{"compound": "bare W(110)", "system": "surface W atom (bonded to 10 W, and to 2 Cl of the adsorbate; 0.1 Å above the adsorbate-free surface's top heavy atom) beside the adsorbed product of the step MoCl3* → MoCl2* + Cl* (earlier: MoCl5 dissociates at its bond to Cl, then the fragment gives Cl to the face), coverage 0.88 per nm²", "method": "r2SCAN on r2SCAN+rVV10 geometries", "remark": "one Cl had left the Mo atom beforehand, which the equation doesn't show; the product may have lower forms", "Bader effective charge of tungsten in the ground state [e]": 0.28, "q_Bader(W) with the core hole (hole charge included) [e]": -0.24}